First-principles data

CdYAl (space group P63/mmc) by LAK → density of states within about 0.2 eV of the Fermi energy 0.580 states/eV per atom